Computed values

Q: What does DD-r2SCANH give for MgCu2SiSe4 (Pmn21) (+4.5% biaxial strain in the (010) plane)?
A: The calculated smallest direct gap is 1.820 eV.

Q: What does LDA give for pseudobrookite Ti2MgO5 ((010) in-plane biaxial strain of +1.6%)?
A: The calculated smallest direct gap is 2.803 eV.
Experimentally, unstrained Ti2MgO5 (Cmcm) has a band gap of 3.6 eV (298 K).

Q: What does DD-r2SCANH give for MgY2Te4 (R-3m) (on the lattice of MgBi2Te4)?
A: The calculated smallest direct gap is 2.850 eV.

Task: estimate the DD-RSH-CAM result for ZnO (P3m1) (-2.4% uniaxial strain along [11-20]).
Answer: calculated smallest direct gap 3.242 eV and median energy of the optical transitions 11.42 eV
In the lab, unstrained ZnO (P63mc) shows a band gap of 3.2 eV (bulk).